First-principles data

LAK + Boltzmann transport predicts that D513 Ni2Al3(11-20) with a flat, clean surface (primitive surface cell) (remark: the same calculation in r2SCAN missed its lab check on pure metals) has a surface diffuseness 1 − p (0 = fully specular) of 0.070, an excess resistivity × film thickness per surface, thick-film limit, mean over current directions of 2.22 μΩ cm nm, a Δρ·d per surface, thick-film limit, I ∥ [0001] of 2.08 μΩ cm nm, a Δρ·d per surface, thick-film limit, I ∥ [1-100] of 2.38 μΩ cm nm, a diffuse scattering fraction 1 - p before relaxation (0 for specular scattering) of 0.078 and an excess resistivity × film thickness per surface, thick-film limit, assuming completely diffuse surface scattering of 31.60 μΩ cm nm.

r²SCAN + Boltzmann transport predicts that bcc W(110) with 15.8 O atoms per nm², deposited at random and annealed (mean of 2 samples, 114 Å² surface cell) (remark: this method missed its lab check) has a surface diffuseness 1 − p (0 = fully specular) of 0.506, an excess resistivity × film thickness per surface, thick-film limit, mean over current directions of 7.36 μΩ cm nm, a Δρ·d per surface, thick-film limit, I ∥ [001] of 9.86 μΩ cm nm and a Δρ·d per surface, thick-film limit, I ∥ [1-10] of 4.87 μΩ cm nm.

r²SCAN + Boltzmann transport gives CsCl-type OsAl(110) under a thin melt-quenched SiO2 layer (layer of 38 atoms per nm², mean of 2 samples, 102 Å² surface cell) (remark: this method missed its lab check on pure metals; a learned potential made the layer; the bare face reconstructs in this cell) a surface diffuseness 1 − p (0 = fully specular) of 0.777, an excess resistivity × film thickness per surface, thick-film limit, mean over current directions of 8.51 μΩ cm nm, a Δρ·d per surface, thick-film limit, I ∥ [001] of 4.72 μΩ cm nm and a Δρ·d per surface, thick-film limit, I ∥ [1-10] of 12.31 μΩ cm nm.

LAK + Boltzmann transport predicts that Mo-terminated A15 Mo3Al(111) with a flat, clean surface (primitive surface cell) (remark: the same calculation in r2SCAN missed its lab check on pure metals) has a surface diffuseness 1 − p (0 = fully specular) of 1.236, a (ρ_film − ρ_0)·t/2 for a thick film with two identical surfaces of 27.96 μΩ cm nm, a diffuse scattering fraction 1 - p before relaxation (0 for specular scattering) of 1.227 and an excess resistivity × film thickness per surface, thick-film limit, assuming completely diffuse surface scattering of 22.62 μΩ cm nm.